According to OFR2, Zr3W2 [No. 139] (uniaxial strain ∥ [001]: +1.6%) has a volume of 19.5 Å^3/atom.
According to r2SCAN+D3(BJ), C14H4Te12 [P-1] (at 3 GPa) has a volume of 18.1 Å^3/atom.
According to rev-vdW-DF2, AlSCl [R3m] (+0.8% uniaxial strain along [11-20]) has a volume of 23.2 Å^3/atom.
At the PBEsol level, Ba4NiAgO8 [No. 65] (uniaxial strain ∥ [100]: +1%) shows a volume of 15.0 Å^3/atom.
According to PBEsol, MnCo2Al2Ga2 [No. 42] has a volume of 12.9 Å^3/atom.
At the PET-OMat-S (machine-learned potential) level, ordered ZnS0.2Se0.6Te0.2 [No. 160] shows a volume of 19.8 Å^3/atom.
According to r²SCAN, ScTe4 [No. 124] has a volume of 32.2 Å^3/atom.
At the PET-OMAD-S (machine-learned potential) level, Ti2SiC [No. 194] shows a volume of 12.6 Å^3/atom.